Simulation summary

Q: What does DFT (r2SCAN) give for an Os_Zr center in monoclinic zirconia (No. 14) (net magnetization 2 μB (q = +2), 3 μB (q = +1)) (remark: a lower electronic state was found; the host also self-traps holes; such energies were too low in their lab check)?
A: The vertical excitation energy from the VBM to the defect level, initial charge state +2 is 2.48 eV.

Q: What does HISS give for an Ag_Hf center in monoclinic hafnium oxide (No. 14) (net magnetization 0 μB (q = +1), 1 μB (q = 0)) (remark: one charge is never the lowest (negative U); the host also self-traps holes; such values missed their lab check)?
A: The vertical excitation energy from the VBM to the defect level, initial charge state +1 is 3.54 eV.

Q: What does hybrid DFT (HSE06) give for a Wᵢ center in hexagonal gallium nitride (net magnetization 1 μB (q = +1), 0 μB (q = 0)) (remark: the same atoms are lower as another defect; such energies were too low in their lab check)?
A: The vertical excitation energy from the defect level to the CBM, initial charge state 0 is 0.98 eV and the E_em for hole capture at q = 0 (vertical, if radiative) is 2.23 eV.

Q: What does hybrid DFT (HSE06) give for a Tiᵢ center in diamond cubic silicon (No. 227) (net magnetization 3 μB (q = +1), 2 μB (q = 0)) (remark: this level is far from its measurements; such energies were too low in their lab check)?
A: The vertical excitation energy from the defect level to the CBM, initial charge state 0 is 0.13 eV, the E_em for hole capture at q = 0 (vertical, if radiative) is 1.01 eV and the vertical excitation energy from the VBM to the defect level, initial charge state +1 is 1.10 eV.